First-principles data

* single gas-phase pair of neutral Na and Mn atoms, lowest electronic state found, relative to the separated-atom limit: scalar-relativistic PBE0 (remark: not checked against measurements) interaction energy ΔE_int at 0.45 Å 776.0 eV, interaction energy ΔE_int at 0.5 Å 561.5 eV, interaction energy ΔE_int at 0.6 Å 318.0 eV, interaction energy ΔE_int at 0.7 Å 197.3 eV, interaction energy ΔE_int at 0.8 Å 129.2 eV, interaction energy ΔE_int at 0.9 Å 85.04 eV